First-principles data

When TiAg2Al [Fm-3m, cubic] is calculated with r2SCAN, the N(E) within ~0.4 eV of E_F is 0.607 states/eV per atom.

When the (010) facet of Sr2ZrO4 [Pbam, orthorhombic] (15.3 Å thick film) is calculated with r2SCAN, the ionization energy is 4.48 eV.